Compound, Symmetry, Case, Theory, Formation energy [eV]
marcasite-type RuTe2, Pnnm, "neutral Te vacancy, Te-rich", DFT-r2SCAN, 3.57